Simulation summary

ScPtZn (space group P-62m, #189) by vdW-DF-cx (remark: doubtful: it includes the strain energy of another functional's geometry) → heat of formation -0.92 eV atom⁻¹
W3TiN4 (space group Pm) by AM05 (remark: doubtful: it includes the strain energy of another functional's geometry) → heat of formation -0.67 eV atom⁻¹